Calculated properties

compound	symmetry	theory	result	lab value
monoclinic ordered AuGa0.5Al0.5S2	P2/m, No. 10	r2SCANh	optical dielectric constant 7.16; min ω_opt(Γ) 38 cm⁻¹; maximum phonon frequency ω_max at Γ (with NAC) 465 cm⁻¹	-
alpha-quartz SiO2	P3221	DFT-r2SCAN	optical dielectric constant 2.38; min ω_opt(Γ) 130 cm⁻¹; maximum phonon frequency ω_max at Γ (with NAC) 1243 cm⁻¹; mean infrared-active phonon frequency 514 cm⁻¹	electronic permittivity = 2.4 (α-quartz)
orthorhombic HfK2O3	Pmc2_1, No. 26	r2SCAN0	optical dielectric constant 2.53; min ω_opt(Γ) -14 cm⁻¹; maximum phonon frequency ω_max at Γ (with NAC) 801 cm⁻¹	-
monoclinic B2Ba2HgO6	C2/m, No. 12	r2SCAN0	optical dielectric constant 3.31; min ω_opt(Γ) -51 cm⁻¹; maximum phonon frequency ω_max at Γ (with NAC) 1421 cm⁻¹	-
Rb4Re2O9	P1	DFT-r2SCAN	optical dielectric constant 2.59; min ω_opt(Γ) 40 cm⁻¹; maximum phonon frequency ω_max at Γ (with NAC) 926 cm⁻¹	-
tetragonal Fe2GdNaO12Ti4	P4_2mc, No. 105	HSE06, on the structure from r2SCAN+U	optical dielectric constant 5.39	-
monoclinic F6SnTi	Cc, No. 9	DFT-r2SCAN	optical dielectric constant 2.90; min ω_opt(Γ) 11 cm⁻¹; maximum phonon frequency ω_max at Γ (with NAC) 721 cm⁻¹; mean infrared-active phonon frequency 32 cm⁻¹	-
orthorhombic GdMoO6Ti	P2_12_12_1, No. 19	HSE06, on the structure from r2SCAN+U	optical dielectric constant 5.70	-
Cu2ZnTi2Ta2O12	Pnnn	HSE06, on the structure from r2SCAN+U	optical dielectric constant 5.38	-
rhombohedral In3O9ReSi2Sn3	R3m, No. 160	r2SCANh	optical dielectric constant 5.50; min ω_opt(Γ) 33 cm⁻¹; maximum phonon frequency ω_max at Γ (with NAC) 904 cm⁻¹	-
rhombohedral Mg3MoO6	R3, No. 146	DFT-HSE06	optical dielectric constant 3.92; min ω_opt(Γ) 201 cm⁻¹; maximum phonon frequency ω_max at Γ (with NAC) 844 cm⁻¹	-
trigonal CsHf2O6Y	P-31m, No. 162	r2SCAN0	optical dielectric constant 2.76; min ω_opt(Γ) -5 cm⁻¹; maximum phonon frequency ω_max at Γ (with NAC) 645 cm⁻¹	-
triclinic As4Br2Cl4F7K3O	P1, No. 1	DFT-HSE06	optical dielectric constant 2.51; min ω_opt(Γ) 20 cm⁻¹; maximum phonon frequency ω_max at Γ (with NAC) 797 cm⁻¹	-
orthorhombic O4Sr2Zr	Pbca, No. 61	DFT-r2SCAN	optical dielectric constant 3.84; min ω_opt(Γ) 65 cm⁻¹; maximum phonon frequency ω_max at Γ (with NAC) 781 cm⁻¹; mean infrared-active phonon frequency 140 cm⁻¹	-
triclinic ordered Zr0.75Ti0.25NbO3N	P1, No. 1	DFT-HSE06	optical dielectric constant 6.44; min ω_opt(Γ) 82 cm⁻¹; maximum phonon frequency ω_max at Γ (with NAC) 832 cm⁻¹	-
Na4Li2Fe3(PO4)4	P-1	HSE06, on the structure from r2SCAN+U	optical dielectric constant 2.73	-